compound	space group	system	theory	remark	result
silver antimonate (AgSbO3)	C2/m, No. 12	-	r²SCAN	-	lowest optical phonon at the zone centre (negative if imaginary) 63.04 cm⁻¹; mean lattice thermal conductivity at 300 K 2.927 W/(m K); mean lattice thermal conductivity at 300 K with a single isotope of each element 2.933 W/(m K)
NbZn2Ga	P4/mmm, No. 123	uniaxial strain ∥ [100]: -2.25%	r²SCAN	-	lowest optical phonon at the zone centre (negative if imaginary) 147.0 cm⁻¹
SrZnCu2As2	P-3m1, No. 164	-	r²SCAN	-	lowest optical phonon at the zone centre (negative if imaginary) 38.87 cm⁻¹
Mn8N	Fm-3m, No. 225	-	MACE-MPA-0 (machine-learned potential)	-	lowest optical phonon at the zone centre (negative if imaginary) 67.73 cm⁻¹
TaSeS	P2/m	-	rVV10	-	lowest optical phonon at the zone centre (negative if imaginary) 17.38 cm⁻¹
ZrMoS3Te	P3m1, No. 156	-	rVV10	-	lowest optical phonon at the zone centre (negative if imaginary) 21.46 cm⁻¹
WRuSi2	P-6m2, No. 187	-	GGA-PBEsol	-	lowest optical phonon at the zone centre (negative if imaginary) 161.8 cm⁻¹; resistivity from phonons at 300 K (in the basal plane) 19.92 μΩ cm; resistivity from phonons at 300 K (along c) 59.09 μΩ cm; electron-phonon coupling constant λ 0.477; electrons' mean free path at 300 K 5.829 nm
K2Mg2Si2O7	P-31m, No. 162	-	HSE	-	lowest optical phonon at the zone centre (negative if imaginary) 128.0 cm⁻¹
In4GaP2Sb3	R3m, No. 160	(0001) in-plane biaxial strain of +2.4%	PET-OMat-S (machine-learned potential)	-	lowest optical phonon at the zone centre (negative if imaginary) 25.72 cm⁻¹
hexagonal iron germanide	P6/mmm, No. 191	-	HSE	-	lowest optical phonon at the zone centre (negative if imaginary) 94.36 cm⁻¹
Mg2Cd2HgTe5	R3m, No. 160	at p = 4.5 GPa	GGA-PBEsol	-	lowest optical phonon at the zone centre (negative if imaginary) 11.47 cm⁻¹
Zr3AgZn2	P4mm	-	MACE-MPA-0 (machine-learned potential)	-	lowest optical phonon at the zone centre (negative if imaginary) 71.58 cm⁻¹
SnGeSc2S5	R3m	-	rVV10	-	lowest optical phonon at the zone centre (negative if imaginary) 27.47 cm⁻¹
Pd5AgSi	P4/mmm, No. 123	-	HISS	-	lowest optical phonon at the zone centre (negative if imaginary) 73.27 cm⁻¹
TiRh5	Cmmm	at 15 GPa	HISS	-	lowest optical phonon at the zone centre (negative if imaginary) 153.8 cm⁻¹
ZrCuIn	F-43m, No. 216	-	r²SCAN	-	lowest optical phonon at the zone centre (negative if imaginary) 174.6 cm⁻¹
chalcopyrite cadmium tin arsenide	-	-	LDA	doubtful: differences from other cells or methods may come from unequal k-meshes, smearings or other settings	lowest optical phonon at the zone centre (negative if imaginary) 43.70 cm⁻¹
Pr2CuNi3B4	C222, No. 21	-	PET-OMat-S (machine-learned potential)	-	lowest optical phonon at the zone centre (negative if imaginary) 112.8 cm⁻¹
BaMgOPo	P63mc	-	HSE	-	lowest optical phonon at the zone centre (negative if imaginary) 36.13 cm⁻¹
Ti2Ge5C7	R3m, No. 160	(0001) in-plane biaxial strain of -1.2%	GGA-PBEsol	-	lowest optical phonon at the zone centre (negative if imaginary) 48.05 cm⁻¹; mean electronic relative permittivity 11.11; long-wavelength refractive index (mean over directions) 3.333
CaNi2P2	I4/mmm, No. 139	-	GGA-PBEsol	-	lowest optical phonon at the zone centre (negative if imaginary) 140.1 cm⁻¹
Zn6Te5O	Pm	-	GGA-PBEsol	-	lowest optical phonon at the zone centre (negative if imaginary) -162.6 cm⁻¹
SnGe3C2	P3m1, No. 156	(0001) in-plane biaxial strain of -0.8%	r²SCAN	-	lowest optical phonon at the zone centre (negative if imaginary) 70.17 cm⁻¹
Sn2CSi5	Cmm2	-	r²SCAN	-	lowest optical phonon at the zone centre (negative if imaginary) 86.16 cm⁻¹
Ta2V3Co	R-3m, No. 166	-	r²SCAN	-	lowest optical phonon at the zone centre (negative if imaginary) 136.2 cm⁻¹
bismuth oxytelluride (Bi2O2Te)	I4/mmm, No. 139	(110) in-plane biaxial strain of +1.6%	GGA-PBEsol	-	lowest optical phonon at the zone centre (negative if imaginary) 35.39 cm⁻¹
Ga4B2PSb5	P3m1, No. 156	-	GGA-PBEsol	-	lowest optical phonon at the zone centre (negative if imaginary) 33.32 cm⁻¹
YPd	Cmcm, No. 63	+2.4% strain along [010], no Poisson relaxation	HSE03	-	lowest optical phonon at the zone centre (negative if imaginary) 88.18 cm⁻¹
Ta2NbWRu2	Cmmm, No. 65	at p = 15 GPa	r²SCAN	-	lowest optical phonon at the zone centre (negative if imaginary) 111.3 cm⁻¹
HfAuAl	P63/mmc, No. 194	at the lattice parameters of NbAuAl	GGA-PBEsol	-	lowest optical phonon at the zone centre (negative if imaginary) 50.43 cm⁻¹
Ba4PbTe5	I4/mmm, No. 139	-	r²SCAN	-	lowest optical phonon at the zone centre (negative if imaginary) -64.25 cm⁻¹
KInS2	I-4m2, No. 119	-	GGA-PBEsol	-	lowest optical phonon at the zone centre (negative if imaginary) 76.57 cm⁻¹; mean electronic relative permittivity 4.993; long-wavelength refractive index (mean over directions) 2.235